Computed values

diamond cubic Si (space group Fd-3m), Sn on Si's site next to interstitial N, charge 0, spin 1/2, about Cs symmetry, nucleus: Si with 4 Si at 2.29 to 2.36 Å, 2.29 Å from the atom with the most spin, mean of 2 alike by hybrid DFT (HSE06) (remark: sensitive to the k-mesh; the isotropic part lacks core polarization) → ²⁹Si isotropic hyperfine coupling constant -14.1 MHz, anisotropic ²⁹Si hyperfine constant b (A∥ = a + 2b) -1.35 MHz